First-principles data

| Compound | Symmetry | System | Theory | Remark | Result |
|---|---|---|---|---|---|
| diamond(111), with one H on each top C atom, after adsorbing 13.7 H per nm² | - | removal of one surface atom as CH2(g), A = 0.88 nm² per surface cell | rev-vdW-DF2//r²SCAN+rVV10 | not checked against measurements; a rebuilt layer, which a real surface needn't reach; an upper bound | ΔE_removal at the most favorable site found, with any ligands drawn from the surface 6.89 eV |
| an O vacancy near the interface of orthorhombic HfO2(100) on amorphous Al2O3 | - | 5.8 Å into the orthorhombic HfO2 from interface 2, at a site bonded to 3 Hf | r2SCAN | one site in one model; the same calculation in HSE06 missed its lab check | (+2/+1) charge transition level above the VBM of orthorhombic HfO₂ 2.88 eV; (+1/0) charge transition level above the VBM of orthorhombic HfO₂ 3.39 eV; (0/-2) charge transition level above the VBM of orthorhombic HfO₂ 4.56 eV |
| monoclinic ZrO2 | P21/c | Cl on O's site next to Ga on Zr's site, charge 0, on the O site with 3 Zr at 2.05 to 2.16 Å, atom: Zr with 6 O at 2.06 to 2.23 Å and 1 Cl at 2.49 Å, 2.5 Å from the defect | PBEsol ΔSCF on r²SCAN geometries | such values missed their lab check, which had only other elements | binding-energy shift of the Zr 3d photoemission peak from its position in the defect-free material 0.02 eV |
| near-interface O vacancy in Al₂SiO₅/GaN(0001) | - | 3.3 Angstrom into the amorphous Al₂SiO₅ layer from interface 2, the N-face (0001̄) GaN/Al₂SiO₅ interface, site bonded to 1 Al, 1 Si | HSE06 | one site in one model; a nearby site is lower; a lower state of another sort isn't counted; includes a wider rearrangement of the stack; a lower structure may be missing; this method missed its lab check | (+2/0) charge transition level above the VBM of GaN 2.69 eV; CTL (+2/0) depth below the GaN CBM 0.52 eV; trap energy E_T − E_V for the +2/0 transition, with respect to the a-Al₂SiO₅ valence band 3.59 eV; depth of the (+2/0) defect level below the conduction band edge of amorphous Al₂SiO₅ 2.12 eV |
| the aqueous cleavage of the Si-N bond of Si(OPO(OH)2)(OH)2-NHSiH3 (a cluster model of nitride in phosphoric acid) by F⁻ with NH4⁺ | - | 3 further explicit waters, etchant at 1 mol/L, its parts already together, associative path | ωB97M-V/SMD//B3LYP-D4 | this method missed its lab check; the change with temperature is unreliable; a deeper minimum may come first, from which it would be higher; ωB97M-V's Si-N barriers are far below those from measured etch rates | activation free energy at 80 °C (largest rise from the reactants or any earlier minimum) 38.3 kJ/mol; base-10 logarithm of the per-bond Eyring rate in s⁻¹ at 80 °C and a pre-associated etchant concentration of 1 mol L⁻¹ 7.2 |
| 4H-SiC | P63mc | As on Si's site next to Cl on C's site, on the hexagonal site of C and the hexagonal site of Si, net spin 0 μB at charge +2 and 1 μB at charge +1, in a metastable form at charge +2 | r2SCAN | depends on the cell's size; such values missed their lab check | lattice relaxation energy in charge state +2, starting from the relaxed structure of charge state +1 0.64 eV; electron–phonon coupling strength (Huang–Rhys factor) in charge state +2, from the geometry of charge state +1 11; effective phonon energy ħΩ in charge state +2, along the +2/+1 configuration coordinate 52 meV; lattice relaxation energy in charge state +1, starting from the relaxed structure of charge state +2 0.32 eV; electron–phonon coupling strength (Huang–Rhys factor) in charge state +1, from the geometry of charge state +2 6.1; effective phonon energy ħΩ in charge state +1, along the +2/+1 configuration coordinate 43 meV |
| bilayer of GaSe-type Ga2SSe (S-Ga-Ga-Se from the bottom) on ZrS2 sliding from AbC AbbA to AbC BccB stacking | - | atomic planes listed from the bottom, A/B/C for anions, layers strained to share one in-plane unit cell | r²SCAN+rVV10 | not checked against measurements | interlayer binding energy (in AbC AbbA stacking) 16.21 meV/Å²; activation energy for interlayer sliding from AbC AbbA stacking 20.60 meV per unit cell; sliding energy barrier per unit area out of AbC AbbA stacking 1.766 meV/Å²; ΔE_slide out of AbC BccB stacking 8.07 meV per unit cell |
| Ni replacing Sc at the Σ3 (112) symmetric tilt boundary about [11̄0] in Cu3Au-type Al₃Sc | - | one solute per 1.64 nm² of GB, occupying the Sc site that is most compressed | r2SCAN | not checked against measurements | E_seg relative to a substitutional site in bulk Al₃Sc (negative if bound) -1.12 eV |
| amorphous In-Ga-Zn-O (In:Ga:Zn = 4:1:1) | - | O atom (bonded to 2 In, 1 Ga and 1 Zn; 3.74 Å from the defect) at interstitial H (charge +1; as a hydroxyl; nearest metals In at 2.4 Å, In at 2.6 Å, In at 2.7 Å, Ga at 2.8 Å and Ga at 2.8 Å) | r2SCAN | not checked against measurements; a learned potential made the glass; includes a lasting rearrangement of the glass; without the cell's charged background, about 0.2 eV higher per unit of positive charge; with the core hole its sign may differ | initial-state O 1s core-level shift (CLS) from the mean O binding energy in the defect-free film 0.27 eV; change in the atom's initial-state O 1s binding energy on introducing the defect -0.07 eV |
| the reaction Ru(hfac)2(CO)2(g) + CH3CH2OH(g) → Ru(s) + 2 Hhfac(g) + CH3CHO(g) + 2 CO(g) | - | Hhfac: hexafluoroacetylacetone (enol), hfac: hexafluoroacetylacetonate | ωB97M-V with measured sublimation enthalpies | this method missed its lab check | ΔH_rxn(298 K) 1.69 eV |
| (001) facet of monoclinic-phase HfO₂, fluorinated to 7.6 bridging F per nm² | - | C atom (bonded to H and 2 C) of intact adsorbed acetylacetone (enol), coverage = 0.95/nm2 | PBEsol ΔSCF on r²SCAN+rVV10 geometries | not checked against measurements; one of several forms of this termination; the surface is metastable, as it has a lower form | C 1s core-level shift (CLS) referenced to the C with H and 2 C as bonded neighbors in an isolated Hacac molecule 0.55 eV |
| α-cristobalite SiO₂(101) with a single-silanol density of 4.9 nm⁻² | - | band of the O-H stretch of hydrogen-bonded OH bonded to Si (one mode per cell) at the reacting site after the step O-H* + MoOCl4 → O-MoOCl3* + HCl, A_cell = 1.6 nm² | PBEsol | the product may have lower forms | d_avg of the bonds involved in the stretching mode 0.985 Å |
| amorphous GaZnO_x (Ga/Zn = 1/1) | - | Ga atom (with a share of the trapped electrons; neighbours O at 1.96, 1.97 and 1.97 Å; nearest metal Zn at 2.41 Å; 2.56 Å from the defect) at interstitial H (charge -1; as a hydroxyl; nearest metals Zn at 2.4 Å, Ga at 2.5 Å, Ga at 2.6 Å, Zn at 2.7 Å and Ga at 3.0 Å) | HSE06 on r²SCAN geometries | such values missed their lab check; a learned potential made the glass; metals trap two of the electrons; includes a lasting rearrangement of the glass | nuclear quadrupole coupling constant C_Q of ⁷¹Ga 36.5 MHz; electric-field-gradient (EFG) asymmetry η 0.56 |
| AlCl₃ adsorbed on Al-terminated Al₃Ta(110) precovered with 8.6 F per nm² | - | lateral cell area: 1.4 nm² | optB88-vdW//rev-vdW-DF2 | the same calculation in rev-vdW-DF2 missed its lab check on clean surfaces; the surface itself rearranges | E_ads (negative if bound) -1.59 eV |
| zinc-blende Si₀.₅Ge₀.₅ | - | Y incorporated on the Si sublattice, an ordered alloy, charge 0, spin 1/2, about Cs symmetry, nucleus: Ge with 4 Si at 2.40 to 2.42 Å, 3.24 Å from the atom with the most spin | PBEsol on HSE06 geometries | sensitive to the k-mesh; rough, as it's sensitive to the k-mesh; the isotropic part lacks core polarization | ⁷³Ge isotropic HF parameter a -5.73 MHz; anisotropic ⁷³Ge hyperfine coupling constant b (A∥ = a + 2b) -0.55 MHz |
| the gas-phase protolysis ScCl3 + PH3 → Sc(PH2)Cl2 + HCl | - | - | r²SCAN-D4//ωB97X-D3(BJ) | the same calculation in ωB97M-V missed its lab check on transition metals' reaction enthalpies | H(products) − H(reactants) at 298 K 156.9 kJ/mol |
| an adlayer of atomic N on Al/Cu-terminated η2-CuAl(001) (axes b < c < a) | - | 1.23 nm² cell | rev-vdW-DF2 | not checked against measurements | E_f per adsorbate at 0.8 nm⁻² (average, referenced to N₂(g)) -0.45 eV |
| ZrO₂ in the polar orthorhombic Pca2_1 structure with Mg replacing 3.12% of the cations and O vacancies on 1.56% (compensating) and 1.56% (uncompensated) of the O sites | - | no applied stress, random alloy modelled by one Zr₃₁MgO₆₂ SQS, single-domain, axis convention: 1 the longest axis, 3 parallel to P on the fluorite-referenced branch | r²SCAN+rVV10 | not checked against measurements | piezoelectric constant e33 -1.65 C/m2; piezoelectric constant e31 -1.33 C/m2; piezoelectric constant e32 -1.72 C/m2; piezoelectric constant e15 -0.20 C/m2; piezoelectric constant e24 0.75 C/m2 |
| interstitial W in amorphous LaAlO₃ | - | in charge state +4, E_F = (E_VBM + E_CBM)/2, averaged over the most favourable site per cell | HSE06 on r²SCAN geometries | not checked against measurements; a learned potential made the glass | solution energy referenced to the isolated W atom -6.59 eV |
| SrTiO₃ in the cubic Pm-3m structure with 3.7% of the Ti atoms replaced by Ge (6.2×10²⁰ cm⁻³) | - | periodic dopants in the neutral charge state, lattice vectors of the r2SCAN-relaxed undoped host, spin-orbit effects omitted | LAK on r²SCAN geometries | not checked against measurements | folding-corrected conduction band slope dE/dk relative to the undoped band's, at the energy one electron per dopant would fill up to 1; spectral weight of the unfolded conduction band at the level corresponding to one electron per dopant 83 %; Ge contribution to the conduction band at the energy reached by filling it with one electron per dopant 0.0 %; percentage contribution of the replaced atom to the undoped conduction band, at the level it would fill to if each dopant gave one electron 3.6 % |
| the reactant complex of the gas-phase abstraction Nb((CH3)3CN)(N(CH3)2)3 + CH3 → Nb((CH3)3CN)(CH3NCH2)(N(CH3)2)2 + CH4 | - | doublet | ωB97X-D3(BJ) | - | entropy relative to the separated reactants at 298 K and 1 bar -100.1 J/(mol K); net charge of the first reactant fragment from Hirshfeld population analysis -0.01 e; α minus β electron population on the first reactant's atoms 0.04 |
| RuO2 | P42/mnm | Ar trapped at a vacancy of O, Ar next to 3 Ru and 9 O | r²SCAN+rVV10 on rescaled r²SCAN geometries | not checked against measurements; run without spin, though r2SCAN would give the crystal moments; the small cell strains the interstitial, raising its energy | E_b of interstitial Ar to the vacancy (no ZPE, E_b > 0 for attraction) 5.74 eV; Ar–vacancy binding energy (relative to interstitial Ar, positive for attraction, with r2SCAN ZPE correction) 5.75 eV |
| amorphous Ta₂O₅ surface bearing 4.7 OH per square nanometer | - | etch step *Ta + *OH + HF(g) + HF(g) → *Ta-F + HF(g) + H2O(g) (HF turning OH into H2O, with a second HF as the proton's relay), at a site with one Ta that starts bonded to O at 1.88, O at 1.89, O at 1.90, O at 1.91 and O at 2.05 Å, 1.27 nm² cell | HSE06-D3(BJ)//r²SCAN+rVV10 | one patch of a glass that a learned potential made; the surface is metastable, as it has a lower form | calculated pre-reaction bandgap of the thin slab with surface states 4.80 eV; E_HOMO − E_vac of the slab before reaction -7.42 eV; E_LUMO (slab, before reaction, vs. vacuum) -2.62 eV; calculated E_g of the thin slab at the TS, surface states included 4.77 eV; calculated band gap E_g of the thin slab after reaction (surface states included, any gas-phase product removed) 4.78 eV; top of the slab's occupied states relative to vacuum at the end of the step, with any evolved gas removed -7.83 eV |
| (001)-oriented polar orthorhombic Hf₀.₅Zr₀.₅O₂ (space group Pca2_1) between short-circuited oxygen-terminated RuO₂(100) electrodes | - | 8 cation planes thick, ordered alloy, rutile RuO2 strained to fit the film, abrupt single-domain model, polarization counted from cubic fluorite, with 1/2 N added for each outermost cation at its top interface, polarized away from the top interface | PBEsol on r²SCAN+rVV10 geometries | not checked against measurements; sensitive to spin; sensitive to spin in the reference capacitor; the reference film became distorted at an interface | Δ(E_CBM − E_F) at the top interface relative to the stoichiometric termination -0.29 eV |